{"compound": "a-SiO₂ with a surface OH coverage of 4.1 per nm²", "system": "reaction [C4H7O2]* + HfCl4 → Cl* + [C4H7O2]HfCl3 at a full inhibitor layer of butanoic acid (bound by nPrCOOH + OH* → C4H7O2* + H2O; 3.4 per nm²), less one molecule per cell,, surface cell area 1.45 nm²", "method": "HSE06-D3(BJ)//r2SCAN+rVV10", "remark": "not checked against measurements; a higher saddle may lie on the way; an unconfirmed saddle; one patch of a glass that a learned potential made; the slab has a lower form", "saddle-point energy relative to the isolated reactants [eV]": 0.12, "reaction barrier from the adsorbed state [eV]": 1.86}
{"compound": "bare Ru(0001)", "system": "reaction AlMe3 → C3H8Al* + H* (by C-H scission; AlMe3 = trimethylaluminium) at a full inhibitor layer of butanethiol (bound by BuSH → C4H9S* + ½ H2; 5.7 per nm²), less one molecule per cell,, 1.57 nm² cell", "method": "r2SCAN+rVV10", "remark": "not checked against measurements; from a constrained structure, not a true saddle; the top may be a constrained point on the way into the layer", "saddle-point energy relative to the isolated reactants [eV]": -0.28, "transition-state energy difference between the inhibited and uninhibited surfaces (inhibited − uninhibited, each at its best site) [eV]": 1.43}